Computed values

Crystal & Case & Method & Remark & Insertion energy per H into the vacancy from H$_{2}$ gas, empty charge state 0, filled charge state 0, E$_{F}$ = CBM (negative means favourable) [eV] & Insertion energy per H into the vacancy from H$_{2}$ gas, empty charge state +2, filled charge state 0, E$_{F}$ = CBM (negative means favourable) [eV] \\
\hline
V_O+2H complex in a-Ga$_{2}$O$_{3}$ & mean value over the sites & HSE06 hybrid DFT & a learned potential made the glass; not checked against measurements & 0.27 & -0.70 \\